* Sc3PdAl3Si2 in P-62m, (21-31) surface: r2SCAN+rVV10 specific surface energy 1.7 J/m^2
* Cd8Zn3PtTe12 in P1: r2SCANh formation energy per atom -0.5 eV per atom
* Ti3W2O12 in Pbcn, (010) surface: r²SCAN (remark: perhaps lowered by a distortion) specific surface energy 0.7 J/m^2
* Zr15AuO32 in I-42m, No. 121, (1 1 1) face: r²SCAN (remark: may be polar) specific surface energy 1.2 J/m^2